Calculated properties

With r2SCAN meta-GGA, we obtain for layered perovskite Nb₂Sr₂O₇ (Cmc2₁) a density of 5.14 g/cm³, an energy relative to competing phases of -9 meV/atom and a cohesive energy of the solid of 6.50 eV atom⁻¹. Measurements on it find a density of 5.1 g/cm³ (X-ray density). Calculations on TlK₂ClF₄ (P4/mmm) with r2SCAN meta-GGA yield a density of 4.61 g/cm³ and a cohesive energy of the solid of 3.42 eV atom⁻¹. Calculations on ordered BeSe₀.₅S₀.₅ (I4̄2d) with HSE06 hybrid DFT yield a calculated bandgap of 3.7 eV. With DFT (PBE), we obtain for ScIr6Ga (Fm-3m) a volume per atom of 15 A^3/atom.